DFT results

* hexagonal YPdAl (space group P-62m): revPBE density of states within about 0.4 eV of the Fermi level 0.680 states/eV per atom
* Ta2NbCN2 (space group P1): PBE density of states within about 0.4 eV of the Fermi level 0.232 states/eV per atom